Calculated properties

| formula | system | method | remark | result |
|---|---|---|---|---|
| gaseous InCl2(StBu) | name: (tert-butanethiolato)dichloroindium | binary-encounter-Bethe (BEB) theory on Hartree-Fock orbitals with an ωB97M-V threshold | not checked against measurements | kiz (Maxwellian, Te = 2 eV) 4.6e-16 m³/s; kiz (Maxwellian, Te = 3 eV) 4.1e-15 m³/s; kiz (Maxwellian, Te = 5 eV) 2.9e-14 m³/s; kiz (Maxwellian, Te = 10 eV) 1.6e-13 m³/s |
| monoclinic HfO2 (space group P21/c) with silicon at a cation fraction of 12.5% filling one adjacent cation plane after another, the planes being normal to the polar phase's a axis | relaxed lattice, Hf28Si4O64 simulation cell | hybrid DFT (HSE06) | not checked against measurements | ε∞ (mean) 4.15 |
| cleavage of free InCl2Br⁺ into InCl2 and Br with the charge retained on the Br fragment | - | ωB97M-V//ωB97X-D3(BJ) | not checked against measurements | dissociation energy at 0 K 4.25 eV |
| single gas-phase pair of neutral F and Si atoms | for the lowest-energy unrestricted determinant found | scalar-relativistic r²SCAN | - | ⟨S^2⟩ at 0.1 Å separation 3.75; ⟨S^2⟩ at 0.125 Å separation 3.75; ⟨S^2⟩ at 0.15 Å separation 0.75; ⟨S^2⟩ at 0.2 Å separation 0.76; ⟨S^2⟩ at 0.25 Å separation 0.76; ⟨S^2⟩ at 0.3 Å separation 0.77 |